First-principles data

r²SCAN predicts that a Mo_Ti center in ordered inverse spinel Zn2TiO4 (1 of 4 replaced) has a lattice constant a of 6.022 Å, a lattice constant c of 8.466 Å, a mean distance from the doped site to its 6 nearest neighbours of 2.039 Å and a change in volume per atom of 1.194 %.
r²SCAN gives a Zn substitutional on B (next to 4 N) in B₅N₃P₂ (space group Imm2) (1 out of 35) a lattice constant a of 2.835 Å, a lattice constant b of 14.38 Å, a lattice constant c of 4.003 Å, a mean distance from the doped site to its 4 nearest neighbours of 1.949 Å and a change in volume per atom of 1.676 %.
GGA-PBEsol gives Mn substituting for Si in ZnSiO3 (space group Ibam) (1 in 8) a lattice constant a of 9.344 Å, a lattice constant b of 10.79 Å, a lattice constant c of 5.558 Å, a mean distance from the doped site to its 4 nearest neighbours of 1.760 Å and a change in volume per atom of 0.022 %.
r²SCAN gives a Zn_Mg center (site 1 of 2) in trigonal Mg3Sc9O2 (space group P-3m1) (1 of 6 replaced) a lattice constant a of 6.358 Å, a lattice constant c of 7.803 Å, a mean distance from the doped site to its 12 nearest neighbours of 3.144 Å and a change in volume per atom of -1.692 %.
In the lab, AgInTe2 (I-42d) shows a = 6.42, c = 12.59 Å (chalcopyrite, 298 K). HSE predicts that AgInTe2 (space group I-42d) has a lattice constant a of 6.533 Å and a lattice constant c of 12.83 Å.
r²SCAN gives Sn substituting for Ge in GeSi5 (space group Amm2) (1 in 12) a lattice constant a of 6.388 Å, a lattice constant b of 3.869 Å, a lattice constant c of 20.07 Å, a mean distance from the doped site to its 4 nearest neighbours of 2.542 Å and a change in volume per atom of 0.611 %.
r²SCAN predicts that an In_Zn center (site 2 of 2) in orthorhombic ordered Cd0.25Zn0.75Se (space group Pmm2) (1 of 12 replaced) has a lattice constant a of 4.110 Å, a lattice constant b of 8.273 Å, a lattice constant c of 5.837 Å, a mean distance from the doped site to its 4 nearest neighbours of 2.695 Å and a change in volume per atom of 2.829 %.
r²SCAN predicts that orthorhombic TiNbW2N4 (space group Pmm2) has a lattice constant a of 2.837 Å, a lattice constant b of 2.894 Å and a lattice constant c of 9.987 Å.
r²SCAN predicts that a Cd_Cu center in orthorhombic Cu2GeTe3 (space group Imm2) (doped with 10% cadmium) has a lattice constant a of 4.391 Å, a lattice constant b of 12.70 Å, a lattice constant c of 5.923 Å, a mean distance from the doped site to its 4 nearest neighbours of 2.814 Å and a change in volume per atom of 2.650 %.
r²SCAN predicts that orthorhombic ordered Ga0.875Al0.125Sb (space group Amm2) has a lattice constant a of 8.734 Å, a lattice constant b of 8.734 Å and a lattice constant c of 12.14 Å.
r²SCAN gives trigonal SrLaAg2Ge2 (space group P-3m1) a lattice constant a of 4.499 Å, a lattice constant c of 8.556 Å, a density of 6.506 g/cm³, a mean distance to the nearest neighbour of 2.840 Å and a shortest distance between two atoms of 2.602 Å.
GGA-PBEsol predicts that monoclinic Co3AgCu (space group Pm) has a lattice constant a of 2.553 Å, a lattice constant b of 4.160 Å and a lattice constant c of 11.31 Å.
r²SCAN gives SrAuP (space group P-6m2) a lattice constant a of 4.303 Å, a lattice constant c of 4.350 Å, a density of 7.513 g/cm³, a mean distance to the nearest neighbour of 2.757 Å and a shortest distance between two atoms of 2.484 Å.
r²SCAN predicts that a Bi_V center in A15 V3Ni (1 of 24 replaced) has a lattice constant a of 4.676 Å, a mean distance from the doped site to its 14 nearest neighbours of 2.808 Å and a change in volume per atom of 2.671 %.
GGA-PBEsol predicts that a Pb_Fe center in cubic FeIr3 (space group Pm-3m) (1 of 8 replaced) (remark: doubtful: the cells may be in different spin or electronic states, so their differences needn't come from the stated change) has a lattice constant a of 3.805 Å, a mean distance from the doped site to its 12 nearest neighbours of 2.785 Å and a change in volume per atom of 5.090 %.
HSE predicts that S substituting for F in AuAgF6 (space group P312) (1 in 18) has a lattice constant a of 5.521 Å, a lattice constant c of 5.156 Å, a mean distance from the doped site to its nearest neighbour of 2.303 Å and a change in volume per atom of 2.909 %.
r²SCAN predicts that tetragonal Be2CuGaSe4 (space group I-42m) has a lattice constant a of 5.377 Å and a lattice constant c of 10.77 Å.
r²SCAN+D3(BJ) predicts that a Zr_Hf center (site 1 of 2) in triclinic ordered Hf0.5Ti0.5S1.5Se0.5 (space group P-1) (1 of 4 replaced) has a lattice constant a of 3.563 Å, a lattice constant b of 6.172 Å, a lattice constant c of 12.31 Å, a mean distance from the doped site to its 6 nearest neighbours of 2.544 Å and a change in volume per atom of 0.230 %.
GGA-PBEsol gives a Mo_Cr center in tetragonal Cr2Pt9Cu (space group P4/mmm) (1 of 8 replaced) a lattice constant a of 3.862 Å, a lattice constant c of 11.55 Å, a mean distance from the doped site to its 12 nearest neighbours of 2.725 Å and a change in volume per atom of 0.478 %.
r²SCAN predicts that triclinic HgGaAlS3Se (space group P1) has a lattice constant a of 5.621 Å, a lattice constant b of 5.681 Å and a lattice constant c of 6.479 Å.
HSE gives cubic AcSCl (space group F-43m) a lattice constant a of 7.040 Å, a density of 5.607 g/cm³, a mean distance to the nearest neighbour of 3.048 Å and a shortest distance between two atoms of 3.048 Å.
r²SCAN predicts that tetragonal Ba2PdAg3Bi4 (space group P-4m2) has a lattice constant a of 4.991 Å and a lattice constant c of 11.55 Å.
r²SCAN predicts that a N_C center (next to 4 Sn) in orthorhombic SnSi3C (space group Imm2) (1 of 10 replaced) has a lattice constant a of 3.711 Å, a lattice constant b of 3.755 Å, a lattice constant c of 26.37 Å, a mean distance from the doped site to its 4 nearest neighbours of 2.247 Å and a change in volume per atom of 0.064 %.
GGA-PBEsol predicts that Fe5Pt2PdNi2 (space group P4/mmm) has a lattice constant a of 2.625 Å, a lattice constant c of 17.98 Å, a density of 11.97 g/cm³, a mean distance to the nearest neighbour of 2.540 Å and a shortest distance between two atoms of 2.480 Å.